With HSE06+D3(BJ), we obtain for a two-dimensional crystal of Ti$_3$Te$_2$ (I4/mmm) (3 layers) a computed energy gap of 0.00 eV.
Calculations on Hf$_2$Pt$_2$AlSb (I-42d) with HISS+SOC yield a computed energy gap of 1.30 eV.
With HSE06, we obtain for the (110) surface of BaGeAs2 (I-42d) (7.9 Å film) a computed energy gap of 1.64 eV.
Calculations on In$_4$AlGa$_7$P$_6$As$_6$ (P1) with PBE0 yield a computed energy gap of 1.88 eV.
Calculations on the Mg$_2$LaPd(100) surface (Cmcm) (10.7 Å film) with r²SCAN yield a computed energy gap of 0.00 eV.
Calculations on Hg2ZnCd7S4Se6 (Cm) with PBEsol yield a computed energy gap of 0.19 eV.
Calculations on the Hf$_3$RuZn$_2$(110) surface (P4/mmm) (9.1 Å film) with HSE06 yield a computed energy gap of 0.00 eV.
With HISS, we obtain for the (11-20) surface of In3GaPSb3 (R3m) (6.6 Å film) a computed energy gap of 0.92 eV.
Calculations on the Mg$_4$Sc$_3$Ag(110) surface (P4/mmm) (7.4 Å film) with HSE06 yield a computed energy gap of 0.00 eV.
With PBEsol, we obtain for the (001) surface of Ir2Rh (I41/amd) (5.7 Å film) a computed energy gap of 0.00 eV.
Calculations on Ca12Sn3SiO4 (Im-3m) with PBEsol yield a computed energy gap of 0.00 eV.
With PBEsol+D3(BJ), we obtain for ZnGaNO (Pmc2$_1$) a computed energy gap of 1.23 eV.